Calculated properties

[PET-MAD-S 1.6+D3(BJ) (machine-learned potential)] ordered Ga0.5Al0.5Te0.125Se0.875 in P3m1, -1% [11-20] uniaxial strain (remark: without LO-TO splitting): highest Γ-point phonon frequency = 442 cm^-1